First-principles data

compound	space group	method	V/N [Å3/atom]
AgBiO2	C2/m	HSE06	19